a collision-limit estimate on CCSD(T)//PBE0-D3(BJ) gives the gas-phase reaction HfF2(OH)2 → HfF(OH)2 + F (remark: not checked against measurements) a log10 of an upper bound on the high-pressure rate constant in s⁻¹ (200 °C) of -57.3, a log10 of an upper bound on the high-pressure rate constant in s⁻¹ (300 °C) of -44.4 and a log10 of an upper bound on the high-pressure rate constant in s⁻¹ (400 °C) of -35.3. optB88-vdW//PBE0-D3(BJ) predicts that the gas-phase reaction CH3OH → CH3 + OH has a reaction enthalpy at 298 K of 384.0 kJ/mol. r2SCAN meta-GGA predicts that Ta adatom on C40 TaSi₂(112̄0) (Si/Ta-terminated) (lowest-energy termination, no surface reconstruction) (remark: not checked against measurements; uses lower magnetic states in which it wasn't relaxed; this ideal face wouldn't be stable in equilibrium) has an effective formation energy (against the bulk, stoichiometric crystal at 300 °C) of 1.03 eV. r2SCAN+rVV10 gives H2 adsorbed on a full inhibitor layer of pyrrole (bound by pyrrole → C4H4N* + ½ H2; 4.0 per nm²) on pristine Cu(111) (1.48 nm² surface unit cell) (remark: this method missed its lab check on layers' densities and losses) a molecular adsorption energy (negative if bound) of -0.06 eV. r2SCAN with semicore states gives an O atom (bonded to 3 In at 2.07 to 2.25 Å) in a-In–Ga–Zn–O with cation ratio In:Ga:Zn = 3:1:1 (quenched structure 4, no defects) (remark: such values missed their lab check; a learned potential made the glass) a quadrupole coupling C_Q of ¹⁷O of 4.86 MHz. LAK on r2SCAN geometries predicts that an In atom (bonded to 5 O; to 4 O without the defect; 3.26 Å from the defect) at an O vacancy holding one H (charge -1; as H on metal; the missing O was bonded to 3 In and 1 Zn; nearest metals In at 2.0 Å, In at 2.1 Å, Zn at 2.3 Å, In at 2.5 Å and Zn at 3.3 Å) in a-In–Ga–Zn–O with cation ratio In:Ga:Zn = 2:1:1 (remark: such values missed their lab check, which had only other elements; a learned potential made the glass; it may ionize in a larger cell; metals trap two of the electrons, and in HSE06 such forms are almost never as stable as charge +1; includes a lasting rearrangement of the glass) has a quadrupole coupling C_Q of ¹¹⁵In of -165 MHz. DFT (PBEsol) predicts that Ru_W at the 1/2⟨111⟩ screw dislocation in tungsten in Im3̄m, cubic (slip vector 1/2⟨111⟩, line sense along ⟨111⟩, one defect per 8.2 Å of dislocation length) has a distance from Ru to its nearest atom (in the bulk) of 2.74 Å and a Löwdin charge of Ru (in the bulk) of 0.20 e. r2SCAN+rVV10 predicts that the reaction N-SiH2(NEt2)* + NH3 → N-SiH2(NH2)* + HNEt2 (co-reactant's ligand exchange; following N-H* + SiH2(NEt2)2 → N-SiH2(NEt2)* + HNEt2; the grafted Si is bonded to one NH of the surface) on β-Si₃N₄ (0001) surface with NH₂ and NH densities of 6.0 and 6.0 nm⁻², respectively (surface cell area 1.50 nm²) (remark: not checked against measurements) has an adsorption energy before reaction (negative if bound) of -0.31 eV, a reaction energy (from the separated reactants to the separated products) of 0.13 eV, a reaction energy (from the separated reactants to the adsorbed products, before desorption) of -0.21 eV and a desorption energy of the gaseous product of 0.35 eV.